Calculated properties

AgPtHf [I4mm, tetragonal] | LDA | formation energy per atom -0.72 eV per atom
IrSrLiH6 [F-43m, cubic] | mBEEF | formation energy per atom -0.57 eV per atom
Sn2Ca6NF [Fm-3m, cubic] | mBEEF | formation energy per atom -1.33 eV per atom
SnCu4Pd [F-43m, cubic] | PBEsol | formation energy per atom -0.09 eV per atom
VRe [Pm-3m] | mBEEF | formation energy per atom -0.44 eV per atom
CuW7 [C2/m, monoclinic] | HSE06 | formation energy per atom 0.22 eV per atom
TlZr2 [I4/mmm, tetragonal] | rSCAN | formation energy per atom -0.14 eV per atom
ordered Ta0.5Nb1.5CN [P3m1, trigonal] | SevenNet-0 (machine-learned potential) | formation energy per atom -0.55 eV per atom
AlRuTi [P-62m, hexagonal] | MACE-MPA-0 (machine-learned potential) | formation energy per atom -0.61 eV per atom
ordered In0.2Al0.8P0.2As0.8 [Imm2, orthorhombic] | HSE06 | formation energy per atom -0.58 eV per atom
AuBa2O2I [R-3m, rhombohedral] | PBEsol | formation energy per atom -2.00 eV per atom
Ir2PtNiAl2 [P4mm] | LAK (remark: doubtful: it includes the strain energy of another functional's geometry) | formation energy per atom -0.61 eV per atom